{"formula": "LaRu₂Al₁₀", "sg": "No. 63", "xc": "r²SCAN", "current spin polarisation (positive for majority spin) [%]": 0.00, "min. plasma freq. over all directions [eV]": 2.05, "largest plasma energy ħω_p along any direction [eV]": 2.32, "ρλ product [10⁻¹⁶ Ω m²]": 40.9, "ρλ along the best axis [10⁻¹⁶ Ω m²]": 38.2, "product of bulk resistivity and mean free path along the least favourable axis [10⁻¹⁶ Ω m²]": 45.7}
{"formula": "Ta₅B₆", "sg": "No. 65", "xc": "r²SCAN", "current spin polarisation (positive for majority spin) [%]": 0.00, "min. plasma freq. over all directions [eV]": 4.98, "largest plasma energy ħω_p along any direction [eV]": 5.51, "ρλ product [10⁻¹⁶ Ω m²]": 13.0, "ρλ along the best axis [10⁻¹⁶ Ω m²]": 11.9, "product of bulk resistivity and mean free path along the least favourable axis [10⁻¹⁶ Ω m²]": 14.4}
{"formula": "Y₃Ag", "sg": "No. 62", "xc": "r2SCAN+rVV10", "current spin polarisation (positive for majority spin) [%]": 0.00, "root mean square Fermi velocity [10⁵ m/s]": 1.82, "min. plasma freq. over all directions [eV]": 1.25, "ρλ product [10⁻¹⁶ Ω m²]": 60.5, "ρλ along the best axis [10⁻¹⁶ Ω m²]": 59.1, "product of bulk resistivity and mean free path along the least favourable axis [10⁻¹⁶ Ω m²]": 62.7}
{"formula": "Ni₃Cu₄Zn", "sg": "No. 99", "xc": "r²SCAN", "current spin polarisation (positive for majority spin) [%]": 38, "min. plasma freq. over all directions [eV]": 4.86, "largest plasma energy ħω_p along any direction [eV]": 4.92, "ρλ product [10⁻¹⁶ Ω m²]": 9.4, "ρλ along the best axis [10⁻¹⁶ Ω m²]": 9.2, "product of bulk resistivity and mean free path along the least favourable axis [10⁻¹⁶ Ω m²]": 9.7}